Calculated properties

* thermal ALD of TaSi2 on Si-terminated TaSi2(10-12) from Ta(N(CH3)2)5, then SiH4, then H2, doses: 10 Pa for 2 s then 100 Pa for 10 s then 100 Pa for 10 s, with 5 s purges: a mean-field microkinetic model on rev-vdW-DF2 (worse than guessing on published processes) (remark: this model missed its lab check; the model has no sink for the precursor's carbon, so any that stays limits growth; saturation is unsure, as dense layers rebuild the surface; no growth of TaSi2, with solid SiC favoured; that may be false, as this functional puts deposition too far uphill; not yet steady) net Si gain per ALD cycle at a substrate temperature of 400 °C 0.0071 atoms/nm², net Ta gain per ALD cycle at a substrate temperature of 400 °C 0.00 atoms/nm²
* thermal AB-cycle ALD of WSi₂ (A = WCl₅, B = SiH₂I₂) on Si-terminated tetragonal WSi₂(112), doses: 10 Pa for 2 s then 100 Pa for 10 s, with 5 s purges: a mean-field microkinetic model on RPBE//rev-vdW-DF2 (worse than guessing on published processes) (remark: this model missed its lab check; some by-products' volatility is assumed; saturation is unsure, as dense layers rebuild the surface; etching; that may be false, as this functional puts deposition too far uphill; etching may be this functional's error) net Si gain per ALD cycle at a substrate temperature of 400 °C -0.75 atoms/nm², net W gain per ALD cycle at a substrate temperature of 400 °C -0.38 atoms/nm²
* thermal ALD of TiSi2 on Si-terminated C54-TiSi2(111) from Ti(N(CH3)2)3Cp, then SiH3Cl, doses: 10 Pa for 2 s then 100 Pa for 10 s, with 5 s purges: a mean-field microkinetic model on r2SCAN+rVV10//rev-vdW-DF2 (worse than guessing on published processes) (remark: this model missed its lab check; the model has no sink for the precursor's carbon, so any that stays limits growth; saturation is unsure, as dense layers rebuild the surface; no growth of TiSi2, with solid SiC favoured; that may be false, as this functional puts deposition too far uphill) net Si gain per ALD cycle at a substrate temperature of 100 °C 0.00 atoms/nm², net Ti gain per ALD cycle at a substrate temperature of 100 °C 0.00 atoms/nm², net Si gain per ALD cycle at a substrate temperature of 200 °C 0.00 atoms/nm², net Ti gain per ALD cycle at a substrate temperature of 200 °C 0.00 atoms/nm², net Si gain per ALD cycle at a substrate temperature of 300 °C 0.00 atoms/nm², net Ti gain per ALD cycle at a substrate temperature of 300 °C 0.00 atoms/nm²
* thermal TiSi ALD cycle TiI₄/purge/SiH₄/purge on Si-terminated TiSi(210) (axes b < c < a), doses: 10 Pa for 2 s then 100 Pa for 10 s, with 5 s purges: a mean-field microkinetic model on r2SCAN+rVV10//rev-vdW-DF2 (worse than guessing on published processes) (remark: this model missed its lab check; some by-products' volatility is assumed; no growth of TiSi; that may be false, as this functional puts deposition too far uphill) net Si gain per ALD cycle at a substrate temperature of 400 °C 0.00 atoms/nm², net Ti gain per ALD cycle at a substrate temperature of 400 °C 0.00 atoms/nm²